With r2SCAN+rVV10, we obtain for HfCl4 adsorbed on a full inhibitor layer of 2,2,6,6-tetramethyl-3,5-heptanedione (enol) (bound by Hthd → C11H19O2* + ½ H2; 1.3 per nm²) on bare Cu(111) (1.48 nm² cell) (remark: the inhibitors move aside, over an unknown barrier) a shortest distance from the molecule's Cl to the surface's Cu of 3.51 Å, a Hf height of the precursor above the pristine layer's top heavy atom of 0.4 Å and a net Bader charge of the adsorbed molecule of -0.03 e.

With HSE, we obtain for a Si dangling bond (three O back bonds) near the SiO2/Si(001) interface (model 4) (3.3 Å into the amorphous SiO2 from interface 1, total charge 0, reaction: Si• + H2 → Si-H + H) (remark: one path at one site in one model; the products have a lower arrangement; this method missed its lab check) an energy of the transition state relative to the final state of 0.25 eV and an energy change of the reaction (products minus reactants) of 0.26 eV.

Calculations on an In atom (bonded to 6 O at 2.07 to 2.34 Å) in amorphous In-Zn oxide (In:Zn = 5:1) (defect-free, quenched sample 2) with r2SCAN with semicore states (remark: such values missed their lab check, which had only other elements; a learned potential made the glass) yield a QCC C_Q for In-115 of 256 MHz.

Calculations on TiCl3 adsorbed on Si-terminated C49-TiSi2(021) (axes a < c < b) with RPBE//rev-vdW-DF2 (remark: the same calculation in rev-vdW-DF2 missed its lab check on binding energies; the surface itself rearranges) yield an adsorption Gibbs free energy ΔG_ads(T, p) at T = 200 °C and p = 10 Pa, harmonic approximation of 0.54 eV, an adsorption Gibbs free energy ΔG_ads(T, p) at T = 300 °C and p = 10 Pa, harmonic approximation of 0.82 eV and an adsorption Gibbs free energy ΔG_ads(T, p) at T = 400 °C and p = 10 Pa, harmonic approximation of 1.10 eV.

With harmonic transition-state theory on r2SCAN+rVV10//rev-vdW-DF2, we obtain for the reaction between an adsorbed hydrogen atom and adsorbed Ti(CH3CH(CH2)CH3)Br3 yielding surface-bound TiBr3 and CH3CH(CH3)CH3 on the aluminum-terminated Al3Ti(110) surface (remark: the same calculation in rev-vdW-DF2 missed its lab check on barriers) a log10 of the forward reaction rate per site in s⁻¹ at unit coverages and 200 °C of 5.0, a log10 of the forward reaction rate per site in s⁻¹ at unit coverages and 300 °C of 6.6 and a log10 of the forward reaction rate per site in s⁻¹ at unit coverages and 400 °C of 7.7.

With GGA-PBEsol, we obtain for Mo on Sc's site in Al3Sc (space group Pm-3m) (remark: not checked against measurements) a defect formation energy relative to the lowest-energy Mo site at the Al-rich limit where a native defect becomes spontaneous of 0.00 eV, a defect formation energy relative to the lowest-energy Mo site at the Sc-rich limit where a native defect becomes spontaneous of 1.62 eV and a formation energy relative to the most stable Mo site, at the midpoint of the chemical potential range of 0.00 eV.

With CCSD(T)//ωB97X-D3(BJ), we obtain for the gas-phase dissociative electron attachment e⁻ + SiMe2(NH2)2 → SiMe(NH2)2 + CH3⁻ (remark: not checked against measurements) a thermodynamic energy threshold E_thr at 0 K of 3.91 eV.

Calculations on Sb on Al's site in zinc-blende AlP (space group F-43m) (charge +2) with HSE yield an isotropic on-site force constant of Sb of 14.4 eV/Å².

Calculations on an O vacancy with 2 N in place of 2 O beside it near the interface of amorphous HfO2 on amorphous In2O3 (2.4 Å from interface 1 on the amorphous In2O3 side) with HISS (remark: one site in one model; shallow levels aren't counted; a nearby site is lower; a lower state of another sort isn't counted; includes a wider rearrangement of the stack) yield a preferred charge state for a Fermi level at the valence band top of amorphous In2O3 of 4 e and a defect charge state with the Fermi level at the conduction band edge of amorphous In2O3 of 0.00 e.

Calculations on Te on C's site in C (space group Fd-3m) (charge +2, no free-carrier scattering, 1e20 defects/cm³) with r2SCAN + T-matrix and Boltzmann transport (remark: this method missed its lab check on dopants that give free carriers) yield a phonon heat conductivity at a temperature of 200 K of 606 W/mK, a phonon heat conductivity at a temperature of 400 K of 435 W/mK and a phonon heat conductivity at a temperature of 600 K of 399 W/mK.

Calculations on the reaction BH2* → BH* + H* (decomposition of an adsorbed fragment; the group's H moves to a surface Si atom that is three or more bonds from its site, and its B atom bonds to a surface Si atom that is two bonds from its site) at the two atoms of one dimer (Si-BH2 and Si-H) on otherwise clean silicon(001)-2×1 with one germanium atom in the nearest like top site not bonded to the site (2.36 nm² supercell) with r2SCAN+rVV10 (remark: not checked against measurements; a bare dimer is flat rather than buckled in some state; the surface rearranged as it relaxed) yield an energy of reaction of -0.61 eV and a reaction energy for forming the product at the most favourable site found of -0.78 eV.

Calculations on gaseous AlH(tBu) (name: (tert-butyl)hydridoaluminium) with ωB97M-V without VV10//ωB97X-D3(BJ) yield a dipole moment of 0.69 D.